1. Co3NiGe8 (C2): DFT (r2SCAN) mean distance from Co to its 9 nearest neighbours 2.462 Å